When the ordered HgS0.5Te0.5 (11-20) surface (space group R3m) (8.8 Å film) is calculated with DFT (r2SCAN), the mean distance to the nearest neighbour is 2.573 Å, the distance between the film's outermost nuclei is 7.617 Å and the shortest distance between two atoms is 2.484 Å.

We ran DFT-PBE on the Pb3Se2Te (010) surface (space group C2/m) (20.2 Å film) and found that its mean distance to the nearest neighbour is 3.027 Å, its distance between the film's outermost nuclei is 18.27 Å and its shortest distance between two atoms is 2.925 Å.